DFT results

Formula & Space group & Case & Functional & Remark & Result & experimental value \\
\hline
Na3OCl & Pm-3m & neutral Na vacancy, 35-atom cell, from the pure elements & MACE-MPA-0 (machine-learned potential) & - & formation energy E$_{f}$ 1.32 eV & - \\
orthorhombic NbTaB$_{2}$ & Amm2, orthorhombic & (010) facet, 6.5 Å film & PET-OMAD-S (machine-learned potential) & - & surface energy γ 3.91 J m⁻² & - \\
monoclinic Ga$_{5}$PAs$_{4}$ & Cm, monoclinic & neutral V$_\text{As}$ (site 1 of 4), 30-atom cell & PBEsol+D3(BJ) & doubtful & net spin magnetisation per cell 0.068 μB; largest atomic spin magnetic moment 0.006 μB & - \\
zinc blende indium(III) nitride & - & (110) facet, 8.9 Å film & DFT-HSE06 & - & calculated lowest direct band-gap energy E$_{dir}$ 1.147 eV & bulk InN (zincblende, F-43m): band gap = 0.61 eV (direct) \\
Mg & Fm-3m & neutral N interstitial, 27-atom cell & r2SCAN+D3(BJ) & - & average DOS within approximately ±0.4 eV of the Fermi level 0.421 states/eV per atom & - \\
ZrSSe & C2/m & sheet, 1 layer & r2SCAN+D3(BJ) & - & ionization potential 6.20 eV & - \\
monoclinic ZrHfSe$_{4}$ & C2/m, monoclinic & free-standing 2D crystal, 1 layer & PBE0@PBE & - & calculated lowest direct band-gap energy E$_{dir}$ 1.908 eV & - \\
monoclinic Sn$_{2}$Cd$_{2}$AsP$_{3}$ & C2, monoclinic & - & DFT-r2SCAN & - & calculated band gap 0.56 eV & - \\
WAlN2 & P3m1 & Co substituting for Al, 25% Co & DFT-PBEsol & - & cell length a 2.990 Å; unit-cell parameter c 5.650 Å; avg. dopant–NN distance (4 neighbors) 1.847 Å; relative change in volume per atom -0.894 % & - \\
wurtzite cadmium(II) sulfide & P6$_{3}$mc, hexagonal & (11$\bar{2}$0) facet, 4.1 Å film & PET-OMat-S (machine-learned potential) & - & surface energy γ 0.27 J m⁻² & - \\
tetragonal In$_{2}$SbAs & P$\bar{4}$m2, tetragonal & neutral As$_\text{In}$ (next to 4 As), 32-atom cell, from the pure elements & DFT-r2SCAN & - & formation energy E$_{f}$ 2.05 eV & - \\
monoclinic yttrium(III) oxide & C2/m, monoclinic & (100) facet, 18.2 Å film & DFT-PBEsol & - & average nearest-neighbor distance 2.213 Å; film thickness measured between the outermost atomic centers 17.05 Å; shortest interatomic distance 2.159 Å & - \\
rutile stannic oxide & P4$_{2}$/mnm, tetragonal & (001) facet, 8.0 Å film & DFT-PBEsol & - & surface energy γ 2.07 J m⁻² & - \\
rock salt silver(I) chloride & - & (001) facet, 14.0 Å film & DFT-r2SCAN & - & conduction band minimum below the vacuum level 4.20 eV & AgCl (Fm-3m): electron affinity = 3 eV \\
trigonal ZnCdSeTe & P3m1, trigonal & - & DFT-PBEsol & - & cell length a 4.264 Å; unit-cell parameter c 7.132 Å; ρ 5.684 g/cm³; average nearest-neighbor distance 2.587 Å; shortest interatomic distance 2.551 Å & - \\
tetragonal Sn$_{3}$ZrSr$_{4}$O$_{12}$ & P4/m, tetragonal & - & SevenNet-0+D3(BJ) (machine-learned potential) & - & maximum phonon frequency at Γ (simulation cell) 768.5 1/cm & - \\